[HSEsol] triclinic CuFePt2F12 (copper iron platinum fluoride) in P-1: magnetic moment per atom = 0.31 μB per atom